Computed values

- bixbyite In2O3 (Ia-3), interstitial F, in its lowest form at each charge: DD-r²SCAN (remark: the same atoms are lower as another defect; the supercell may bias an open shell's anisotropy; not checked against measurements) (dE_f/dε_∥)_min over orientations, (001) biaxial strain, tension positive, q = +1, EF = E_VBM -189 meV/%, (dE_f/dε_∥)_max over orientations, (001) biaxial strain, tension positive, q = +1, EF = E_VBM -32 meV/%, strain sensitivity of the defect formation energy under [110] uniaxial tensile stress, signed minimum over orientations (q = +1, Fermi level at VBM) -84 meV/%, maximum strain derivative of the defect formation energy over orientations, uniaxial tension along [110], charge state +1, Fermi level at the VBM 6 meV/%
- ferroelectric orthorhombic HfO₂, (Si_Hf–Oᵢ) defect complex, minimum-energy configuration at every charge state: r2SCAN meta-GGA (remark: the supercell may bias an open shell's anisotropy; not checked against measurements) dE_f/dε_∥ ((001) biaxial strain, tension positive, charge state +1, EF = E_VBM) -192 meV/%, strain derivative of the defect formation energy under uniaxial tension along [100], charge state +1, Fermi level at the VBM -101 meV/%